Calculated properties

Na6LaLuAs4 [C2/m, #12] by PET-OMAD-S (machine-learned potential) → E_form -0.62 eV/atom
SrCaNi4Sn2 [P-6m2, #187] by SevenNet-0 (machine-learned potential) → E_form -0.36 eV/atom
CaRhCoP2 [I-4m2, #119] by r2SCAN meta-GGA (remark: doubtful: it includes the strain energy of another functional's geometry) → E_form -0.93 eV/atom
CdSn2O2Br2 [C2/m, #12] by HSE06 hybrid DFT (remark: doubtful: it includes the strain energy of another functional's geometry) → E_form -1.12 eV/atom
Mo2O2I7Cl [P1] by r2SCAN+rVV10 → E_form -0.94 eV/atom
Ca2Ni2Ga3 [C2/m, #12] by r2SCAN meta-GGA → E_form -0.50 eV/atom
Sn4Te3Se [Pm-3m] by r2SCAN meta-GGA → E_form -0.27 eV/atom
Ta3W4N7 [P-6m2, #187] by DFT (PBEsol) → E_form -0.71 eV/atom
Al2Si2TeSe [P2/m, #10] by r2SCAN+rVV10 → E_form -0.43 eV/atom
Mg3CdTi4N8 [P1] by PET-OMat-S+D3(BJ) (machine-learned potential) → E_form -1.23 eV/atom
Hf3Zr3FeBi2 [P-62m] by DFT (PBEsol) → E_form -0.36 eV/atom
Ca2BiSb [R3m, #160] by HSE06 hybrid DFT (remark: doubtful: it includes the strain energy of another functional's geometry) → E_form -0.88 eV/atom
PtNi2PdGe2Si2 [I4mm, #107] by PET-OMat-S (machine-learned potential) → E_form -0.36 eV/atom
Sr2FePtSn6 [Amm2, #38] by DFT (PBEsol) → E_form -0.48 eV/atom
RbKBa4Bi2O10 [C2/m, #12] by PBEsol+D3(BJ) (remark: doubtful: it includes the strain energy of another functional's geometry) → E_form -2.07 eV/atom
CsNaCuP [P21/m] by WC → E_form -0.35 eV/atom